Computed values

Calculations on Sc on Si's site at the Si core of the basal 30° Shockley partial in SiC [P63mc] (4H polytype, Burgers vector 1/3⟨1-100⟩, line along ⟨11-20⟩, glide plane (0001), core structure: glide set, with its core atoms paired along the line, one defect per 12.3 Å of line) with HSE06 on r²SCAN geometries (remark: the same calculation in r2SCAN missed its lab check in Si) yield a segregation energy to the dislocation with EF at VBM + 0.72 eV, sign chosen so that positive means attraction of 2.31 eV and a segregation energy to the dislocation with EF at VBM + 2.96 eV, sign chosen so that positive means attraction of 1.04 eV.